Calculated properties

At the r²SCAN level, orthorhombic Y₄CoTe (space group No. 62) shows a formation enthalpy of -0.5 eV per atom.